At the TM level, Sn2VMo2S10 [P-3m1] shows a density of states within about 0.4 eV of the Fermi level of 0.429 states/eV per atom, a spin polarisation near the Fermi level of 33.77 % and a largest spin moment on one atom of 1.234 μB. According to PBEsol, Ir8Li3CuGe4 [I4/mmm] has a density of states within about 0.4 eV of the Fermi level of 0.324 states/eV per atom, a shear modulus (Hill average) of 92.45 GPa, a Young's modulus (Hill average) of 241.2 GPa, an elastic constant C11 of 350.7 GPa, an elastic constant C12 of 162.1 GPa and an elastic constant C13 of 125.0 GPa. According to PET-MAD-S 1.6 (machine-learned potential), NaAg2AlCl6 [R3] (ε_biax = +2.4% in the (10-10) plane) has a volume of 23.1 Å³ per atom. According to r²SCAN, Mn3Co2Ni7 [Pmmm] (at a pressure of 4 GPa) has a net magnetic moment of 1.52 μB per atom.